First-principles data

1. NaSbTe2 (space group R-3m), +1.2% uniaxial strain parallel to [0001]: CHGNet 0.3.0 (machine-learned potential) (remark: without LO-TO splitting) highest Γ-point phonon frequency 90 1/cm
2. Al3GaP2Sb2 (space group P-4m2): r2SCAN+D3(BJ) (remark: without LO-TO splitting) highest Γ-point phonon frequency 410 1/cm